Formula	System	Method	Remark	Harmonic vibrational wavenumber ν̃ [cm^-1]
SiO2(101) (α-cristobalite, 4.9 single silanols/nm²)	band of the Si-O stretch of OH bonded to Si (mixed with the bend of OH bonded to Si; one mode per cell) at the reacting site after the step O-Hf(OMe)3* → O-HfH(OMe)2* + H2C=O (earlier: Hf(OMe)4 monomer binds at O-H and loses OMe as MeOH), 1.6 nm² surface cell	r2SCAN+rVV10	such values missed their lab check in r2SCAN+rVV10; the product may have lower forms	927